gas-phase dissociative ionization e⁻ + CuEt → Cu⁺ + C2H5 + 2 e⁻ | ωB97M-V//ωB97X-D3(BJ) (remark: not checked against measurements) | 0 K thermochemical threshold energy: 9.89 eV
gas-phase dissociative electron attachment e⁻ + SnMeBr → SnMe⁻ + Br | B2GP-PLYP-D3(BJ)//ωB97X-D3(BJ) (remark: not checked against measurements) | 0 K thermochemical threshold energy: 2.63 eV
electron-impact fragmentation of POI gas into the cation PI⁺ and the atomic anion O⁻ | B2GP-PLYP-D3(BJ)//ωB97X-D3(BJ) (remark: not checked against measurements) | 0 K thermochemical threshold energy: 13.40 eV
the gas-phase dissociative electron attachment e⁻ + Ta(tBu)F4 → Ta(tBu)F3 + F⁻ | r2SCAN-D4//ωB97X-D3(BJ) (remark: not checked against measurements) | 0 K thermochemical threshold energy: 2.88 eV
gas-phase dissociative electron attachment e⁻ + AlMe2(NMe3) → AlMe2⁻ + NMe3 | B2GP-PLYP-D3(BJ)//ωB97X-D3(BJ) (remark: not checked against measurements) | 0 K thermochemical threshold energy: 0.21 eV
fragmentation of gaseous Co(SiH3) into Co⁻ and SiH3 upon electron attachment | CCSD(T)//ωB97X-D3(BJ) (remark: not checked against measurements) | 0 K thermochemical threshold energy: 1.51 eV
gas-phase electron-impact dissociative ionization SiH3(CF3) + e⁻ → H⁺ + SiH2(CF3) + 2e⁻ | ωB97M-V//ωB97X-D3(BJ) (remark: not checked against measurements) | 0 K thermochemical threshold energy: 17.43 eV
gas-phase dissociative ionization e⁻ + tBuCHO → (CH3)3CCO⁺ + H + 2 e⁻, parent molecule: 2,2-dimethylpropanal | PBE0-D3(BJ)//ωB97X-D3(BJ) | 0 K thermochemical threshold energy: 10.15 eV
gas-phase dissociative ionization e⁻ + GeCl4(PMe3) → GeCl3(PMe3) + Cl⁺ + 2 e⁻ | r2SCAN-D4//ωB97X-D3(BJ) (remark: not checked against measurements) | 0 K thermochemical threshold energy: 16.15 eV
the gas-phase dissociative ionization e⁻ + SiMe(SiH3) → SiMe⁺ + SiH3 + 2 e⁻ | B2GP-PLYP-D3(BJ)//ωB97X-D3(BJ) (remark: not checked against measurements) | 0 K thermochemical threshold energy: 9.48 eV
gas-phase dissociative electron attachment e⁻ + SnMe3(OiPr) → SnMe3 + OiPr⁻ | PBE0-D3(BJ)//ωB97X-D3(BJ) (remark: not checked against measurements) | 0 K thermochemical threshold energy: 1.76 eV
gas-phase electron-impact dissociative ionization e + GeH3F → GeH2F⁺ + H + 2e | B2GP-PLYP-D3(BJ)//ωB97X-D3(BJ) (remark: not checked against measurements) | 0 K thermochemical threshold energy: 11.73 eV
electron-induced breakup of a free CH2FCF3 molecule into structurally rearranged CF3CH2⁺, a neutral fluorine atom and 2 outgoing electrons, parent molecule: 1,1,1,2-tetrafluoroethane | CCSD(T)//ωB97X-D3(BJ) | 0 K thermochemical threshold energy: 13.72 eV
gas-phase dissociative ionization e⁻ + MgMeCl → MgMe⁺ + Cl + 2 e⁻ | B2GP-PLYP-D3(BJ)//ωB97X-D3(BJ) (remark: not checked against measurements) | 0 K thermochemical threshold energy: 11.43 eV
gas-phase dissociative electron attachment e⁻ + (SiMe2OMe)2O → CH3OSi(CH3)2OSi(CH3)2OCH2⁻ (rearranged) + H, parent molecule: 1,3-dimethoxytetramethyldisiloxane | r2SCAN-D4//ωB97X-D3(BJ) (remark: not checked against measurements) | 0 K thermochemical threshold energy: 2.51 eV
gas-phase dissociative electron attachment e⁻ + MoCpF → MoF + Cp⁻ | ωB97M-V//ωB97X-D3(BJ) (remark: not checked against measurements) | 0 K thermochemical threshold energy: 2.23 eV